Computed values

RPA@r²SCAN predicts that TaWB2 (Pm) has an energy of mixing ΔE_mix (reference states: WB and TaB, both in space group Cmcm) of -19.88 meV per atom.